We ran N12 on tetragonal CdNa2SiSe4 (space group I-42m) and found that its calculated direct band gap is 2.191 eV. We ran HSE on trigonal Cu3KO2 (space group P-3m1) (cell parameters taken from RbCu3O2) and found that its average nearest-neighbour interatomic distance is 2.101 Å and its average distance from the K site to its 18 nearest neighbors is 3.618 Å. We ran GGA-PBEsol on rhombohedral MoV2TaSe6 (space group R3) (external pressure of 5 GPa) (remark: without LO-TO splitting) and found that its highest Γ-point phonon frequency is 301 cm⁻¹. When rhombohedral ZnCuBa2 (space group R3m) is calculated with SevenNet-l3i5 (machine-learned potential), the mean atomic volume is 39.3 Å^3/atom. We ran GGA-PBEsol on tetragonal Cu4MgP2 (space group P42/mnm) (-2.4% biaxial strain in (001), no Poisson relaxation) and found that its lowest zone-center optical phonon frequency (negative if imaginary) is 88.62 cm⁻¹. When LaEuPo2 (space group P4/mmm) is calculated with HSEsol, the bulk elastic modulus is 46 GPa. We ran r2SCAN+D3(BJ) on tetragonal SnCdNa2Se4 (space group I-4) and found that its orientationally averaged effective hole mass (harmonic average) is 0.578 m_e. We ran HSEsol on Al4NAs3 (space group Amm2) (remark: doubtful: the average over energy may be far from the value at the Fermi level itself, and can even change the other way) and found that its density of states within about 0.2 eV of the Fermi energy is 0.039 states/eV per atom.